First-principles data

orthorhombic CaYZn4 [Immm, orthorhombic] | r²SCAN | principal component of the electric field gradient at the zinc site 8.42 ×10²¹ V/m² | ηQ(Zn) 0.02 | unsigned quadrupole coupling constant (QCC) of Zn 24.8 MHz | highest-frequency Zn NQR line 7.45 MHz
tetragonal Na2CuAsS4 [I-4, tetragonal] | r²SCAN | ΔE(VB1–VB2) 0.41 eV
tetragonal Ti5Ir4Cu [P4/mmm, tetragonal] | r²SCAN | N_3d(EF) of Ti in states/(eV·Ti atom) 1.07 | N_5d(EF) of Ir in states/(eV·Ir atom) 0.82 | N_3d(EF) of Cu in states/(eV·Cu atom) 0.16
Au8In3Sn [Cm] | r²SCAN | minimum Au–In interatomic distance 2.67 Å | minimum Au–Sn interatomic distance 2.73 Å | shortest Au–Au bond length 2.77 Å
rhombohedral Y8Ge3AsS4 [R-3m, rhombohedral] | r²SCAN | L* 65 | CIELAB red-green coordinate a* 1 | color parameter b* 3 | chroma C* 3
hexagonal RbLu(SeO3)2 [P6_3mc, hexagonal] | HSE | calculated Eg (direct) 6.35 eV | calculated Eg^SOC 6.19 eV
monoclinic Ba2SiP2 [P2_1/c, monoclinic] | r²SCAN+rVV10 | K/G 1.60 | speed of longitudinal sound waves 4.35 km s⁻¹ | speed of sound (transverse waves) 2.54 km s⁻¹ | mean sound velocity vm 2.82 km s⁻¹ | Debye temperature (ΘD) 273 K | minimum lattice thermal conductivity 0.56 W/(m K)
rhombohedral La2IrCl [R-3m, rhombohedral] | r²SCAN+rVV10 | plasma frequency ωp 2.40 eV | rms Fermi velocity ⟨v_F²⟩^(1/2) 4.42 ×10⁵ m/s | ρλ 39.7 ×10⁻¹⁶ Ω m² | smallest principal plasma frequency 0.96 eV | Drude plasma energy (maximum over directions) 2.86 eV | ρλ product along the best axis 28.5 ×10⁻¹⁶ Ω m²